Ta3MnPt12 (Im-3m), (110) surface / r2SCAN / surface energy σ 2.1 J m⁻²
BiSc3Te2 (Immm) / r2SCAN / rigidity modulus 35 GPa / Young's modulus 90 GPa
Ag8Al7SnTe16 (I-4) / HSEsol / computed energy band gap 0.0 eV
Cd2TiO4 (Pbam), neutral O vacancy defect (Vac_O) / r2SCAN / change in total cell magnetization due to one vacancy 0.00 μ_B